Computed values

compound; symmetry; system; theory; Bader charge of Fe at the site nearest the fault plane [e]; d_min(Fe–X) at the site nearest the fault plane, X = any neighboring atom [Å]; iron Bader net charge away from the fault (bulk-like site) [e]; Fe nearest-neighbour distance far from the fault plane [Å]; relaxation volume at a bulk-like site far from the fault plane [Å³]
W; Im-3m; Fe_W at the (112) CTB; DFT (r2SCAN); 0.12; 2.723; 0.12; 2.734; -3.0